First-principles data

revPBE gives a sheet of TiSSe (+1.2% uniaxial strain in its plane, at right angles to a shortest lattice vector) a total energy per atom referenced to zero strain of 1.044 meV per atom and a uniaxial stress as force per unit width (positive for tension) of 0.776 N/m.